Computed values

optPBE-vdW run on trigonal scandium ruthenium telluride (Sc6RuTe2) in P31m, iodine substituting for tellurium, 1 in 6 finished: density of states within about 0.4 eV of the Fermi energy = 0.972 states/eV per atom